Y5SbTe4 (I4/mmm, tetragonal) by r2SCAN+rVV10, from the Fermi surface → mean plasma frequency 3.69 eV
Nd3AlGe3 (Cmcm), spin-orbit: if heavy by r²SCAN → resistivity at 300 K of a square wire 8 nm wide in r2SCAN, with any correction for spin-orbit coupling 105.5 μΩ cm
Al(IO3)3 (P6_3, hexagonal) by r²SCAN → volume 14.2 Å³ per atom
MgCd3Se4 (I-42m, tetragonal) by r2SCAN+rVV10 → shear modulus 15 GPa, Young's modulus 41 GPa
BaCu2SnSe4 (Ama2, orthorhombic) by r2SCAN, quasi-harmonic to first order → mean linear thermal expansion at 300 K by r2SCAN 15.4 10⁻⁶/K, mean Grüneisen parameter at 300 K by r2SCAN 1.22, thermal pressure coefficient at 300 K by r2SCAN 1.83 MPa/K, thermal expansion along a at 300 K by r2SCAN 18.0 10⁻⁶/K, thermal expansion along b at 300 K by r2SCAN 18.0 10⁻⁶/K, thermal expansion along c at 300 K by r2SCAN 10.1 10⁻⁶/K
hexagonal Mn5Si3, (10-10) face by r²SCAN → work function 4.73 eV
Mg14CdZnO16 (P4/mmm, tetragonal), temperature: 300, grain: 20 by Boltzmann equation in PBEsol → mean lattice thermal conductivity at 300 K by the Boltzmann equation in PBEsol 14.52 W/(m K), lattice thermal conductivity in its worst direction at 300 K by the Boltzmann equation in PBEsol 14.46 W/(m K), ratio of the best direction's lattice thermal conductivity to the worst's at 300 K by the Boltzmann equation in PBEsol 1.01, mean width of the phonons, as a share of their frequency, at 300 K by the Boltzmann equation in PBEsol 1.39 %, mean lattice thermal conductivity in grains of 20 nm at 300 K by the Boltzmann equation in PBEsol 4.99 W/(m K)
B2S2O9 (C2, monoclinic) by DD-r2SCANH → excess of the least direct gap over the band gap by DD-r2SCANH 0.31 eV
SrCoRuO5 (P2_1/c, monoclinic) by r²SCAN → largest atomic moment 1.64 μB, magnetisation 0.00 T, lead of parallel spins over the best other order -15 meV per magnetic atom
KAlTe2 (I4/mcm, tetragonal) by r2SCAN+rVV10 → volume 31.7 Å³ per atom
RbNaZn3O4 (Cm, monoclinic) by ensemble Monte Carlo (on r2SCAN's valleys corrected by HSE06) → drift velocity of electrons at 100 kV/cm and 600 K 0.48 10⁷ cm/s
SrCaSi4 (I-4m2, tetragonal), spin-orbit: if heavy by linear response in r2SCAN → electron-phonon coupling λ 0.39